| formula | symmetry | system | theory | remark | result |
|---|---|---|---|---|---|
| Li3FeAs2O8 | C2/c | - | DFT-r2SCAN | - | theoretical gap between filled and empty bands at the mesh's k-points, which can be wider than the band gap (0 if under 0.1 eV) 1.86 eV |
| hcp Au | P63/mmc | +5.4% shear strain between [1-100] and [0001] | DFT-PBE | - | mean distance to the nearest neighbour 2.912 Å; shortest distance from Au to its first shell of neighbours 2.912 Å; longest distance from Au to its first shell of neighbours 3.069 Å |
| MnFe3N | Pm-3m | -3% uniaxial strain along [110], other dimensions held | WC | - | density of states within about 0.2 eV of the Fermi level 1.200 states/eV per atom; spin polarisation near the Fermi level 64.52 %; largest spin moment on one atom 3.270 μB |
| AuVO2 | R-3m | spins ferromagnetic | PBE+D3(BJ) | - | formation energy -1.51 eV/atom |
| Al$_{3}$Se$_{2}$S | - | nanosheet | DFT-PBE | doubtful | mean electron effective mass 0.52 m_e |
| CoTiSr$_{2}$O$_{6}$ | P4/mmm | uniaxially strained by +4.5% along [001] | DFT (LDA) | doubtful: the k-mesh, or the interpolation on it, may be too coarse | net magnetic moment 0.17 μB/atom |
| TiPBr | P-6m2 | (0001) biaxial strain, ε$_{∥}$ = +1.5%, ε$_{⊥}$ = 0 | rVV10 | - | energy relative to the unstrained cell 4.689 meV/atom; mean in-plane stress, positive in tension 2.065 GPa |
| Nb$_{2}$LuLaO$_{8}$ | C2 | - | SevenNet-l3i5 (machine-learned potential) | - | formation energy -3.09 eV/atom |
| ZrHf$_{3}$O$_{8}$ | P-4m2 | ε$_{biax}$ = +2.4% in the (001) plane | DFT-PBE | - | energy relative to the unstrained cell 21.35 meV/atom; mean in-plane stress, positive in tension 12.45 GPa |
| BiCo$_{3}$InS$_{2}$ | R-3m | ε$_{biax}$ = -3% in the (0001) plane | DFT-PBE | - | net magnetic moment 0.13 μB/atom |
| ZrNBr | Cmmm | at 6 GPa | DFT-r2SCAN | - | density of states within about 0.2 eV of the Fermi level 0.240 states/eV per atom |
| Al$_{6}$Cu$_{2}$Ru | Fmmm | - | DFT-PBEsol | - | lattice constant a 5.725 Å; lattice constant b 5.737 Å; lattice constant c 17.63 Å; density 4.475 g/cm³; mean distance to the nearest neighbour 2.490 Å |
| Ga$_{3}$InAs$_{3}$Sb | Cm | uniaxially strained by +1.5% along [001] | DFT-r2SCAN | - | volume 25.9 Å³/atom |
| Ti2SnCN2 | P3m1 | - | MACE-MPA-0 (machine-learned potential) | - | formation energy -0.59 eV/atom |
| WTiO$_{5}$ | I4mm | at 8 GPa | DFT-PBE | doubtful | hole mass (harmonic mean over directions) 1.488 m_e |
| GaAlP$_{2}$ | Ima2 | - | DFT-r2SCAN | doubtful: it includes the strain energy of another functional's geometry | formation energy -0.63 eV/atom |